Computed values

A nearest-neighbor Cu_i–C_O pair in monoclinic HfO2 [P21/c, #14] (charge 0, spin 1/2, on the O site with 4 Hf at a mean 2.20 Å, about C1 symmetry, nucleus: Cu with 1 C at 1.87 Å, 2 O at 1.91 to 1.98 Å and 3 Hf at 2.59 to 2.72 Å, part of the defect, 1.87 Å from the atom with the most spin) was studied in PBEsol on HSE06 geometries (remark: transition-metal guests' couplings missed their lab check; much of the isotropic part may be the PAW potential's error; the orbital term is left out, and may be large), where its ⁶³Cu isotropic hyperfine constant equals -83.6 MHz.